First-principles data

PoTeCl2 (No. 12) by r2SCAN+D3(BJ) => average distance between each Po atom and its closest neighbour 2.498 Å, average distance between each Te atom and its closest neighbour 2.938 Å